First-principles data

Task: estimate the HSE06+D3(BJ) result for Mo_Si near the interface of monolayer MoS2 capped with amorphous SiO2 (site in the amorphous SiO2 film, 3.1 Å off interface 2, CN = 4 (O)) (remark: one site in one model; shallow levels aren't counted; includes a wider rearrangement of the stack).
Answer: stable charge with the Fermi level at the VBM of monolayer MoS2 1 e and stable charge with the Fermi level at the CBM of monolayer MoS2 0.00 e

Q: What does HSE06 on r2SCAN geometries give for AlSb (space group F-43m) doped with 5.4×10²⁰ cm⁻³ Si occupying 3.12% of the Al sublattice (periodically repeated neutral impurity, at the pure host's r2SCAN+rVV10 lattice constants, SOC not included) (remark: not checked against measurements)?
A: The shift of the valence band edge on doping (aligned at the host's cores) is -0.021 eV, the spectral weight kept by the valence band edge is 100 %, the share of the valence band edge on Si is 0.4 % and the spin splitting of the valence band edge (minority minus majority) is 0.009 eV.